Computed values

The 193Ir Mössbauer spectrum of Tl2IrF6 (I4/mmm, no. 139) was studied in r2SCAN meta-GGA, where its Ir isomer shift δ (vs. Ir metal) equals -1.56 mm/s.
Within r2SCAN meta-GGA, the 193Ir Mössbauer spectrum of SrIrO4 (Cmc21, no. 36) is found to have an Ir isomer shift δ (vs. Ir metal) of 0.59 mm/s.
Within r2SCAN meta-GGA, the 193Ir Mössbauer spectrum of CaTiIr2Al (I-4m2, no. 119) is found to have an Ir isomer shift δ (vs. Ir metal) of 2.28 mm/s.
The 193Ir Mössbauer spectrum of Mg2Zr3NiIr2Al (Amm2, no. 38) was studied in r2SCAN meta-GGA, where its Ir isomer shift δ (vs. Ir metal) equals 2.12 mm/s.
The 193Ir Mössbauer spectrum of MgIrPdIn (F-43m) was studied in r2SCAN meta-GGA, where its Ir isomer shift δ (vs. Ir metal) equals -0.71 mm/s and its Mössbauer quadrupole splitting of iridium equals 0.00 mm/s.
Within r2SCAN meta-GGA, the 193Ir Mössbauer spectrum of AcRuIrGe2 (I-4m2, no. 119) is found to have an Ir isomer shift δ (vs. Ir metal) of -0.47 mm/s.
The 193Ir Mössbauer spectrum of Ti2IrIn (P4/mmm, no. 123) was studied in r2SCAN meta-GGA, where its Ir isomer shift δ (vs. Ir metal) equals 1.40 mm/s.
The 193Ir Mössbauer spectrum of Ti3Co2Ir (P4/mmm, no. 123) was studied in r2SCAN meta-GGA, where its Ir isomer shift δ (vs. Ir metal) equals 1.39 mm/s.